{"formula": "Ta2Mn3Co", "sg": "R-3m", "xc": "r2SCAN with spin-orbit coupling in second variation", "orbital moment of the most magnetic atom in r2SCAN [μB]": -0.007}
{"formula": "NdFeTe3", "sg": "P4/nmm", "xc": "r2SCAN+rVV10", "remark": "4f moments left out", "largest atomic moment [μB]": 3.19, "magnetisation [T]": 0.00, "size of the spin polarisation at Fermi level [%]": 0.00, "lead of parallel spins over the best other order [meV per magnetic atom]": -296}
{"formula": "TaRe3Co8B4", "sg": "Pm", "xc": "r2SCAN", "formation energy [eV per atom]": -0.2}
{"formula": "Pt3HgCd2", "sg": "Cmmm", "case": "compare: mixture", "xc": "BEEF-vdW", "formation energy in BEEF-vdW [eV per atom]": -0.187, "spread of the formation energy over BEEF-vdW's ensemble [eV per atom]": 0.108, "spread of the energy above the mixture of its competing phases [meV per atom]": 30, "share of the ensemble in which it lies below the mixture of its competing phases [%]": 12}
{"formula": "2H-CrS2", "case": "j: 1.0, double counting: following, bands: pbesol, kelvin: 600", "xc": "PBEsol+DMFT at 600 K with J = 1 eV", "magnetic ions' share of the states at the poorer edge of the gap by DMFT, taken as 0 if there is no gap or a wide band sets it [%]": 0.00}
{"formula": "GdNbSiN4", "sg": "Pnma", "xc": "r2SCAN", "remark": "the magnetic order is undecided", "largest atomic moment [μB]": 6.86, "magnetisation [T]": 0.00, "lead of parallel spins over the best other order [meV per magnetic atom]": -1}
{"formula": "Nb2Cr2C3", "sg": "R-3m", "case": "(01-15) slab", "xc": "r2SCAN", "work function [eV]": 3.8}
{"formula": "Gd2RuO5", "sg": "C2/m", "xc": "r2SCAN+rVV10", "remark": "the magnetic order is undecided", "largest atomic moment [μB]": 6.86, "magnetisation [T]": 0.00, "lead of parallel spins over the best other order [meV per magnetic atom]": -6}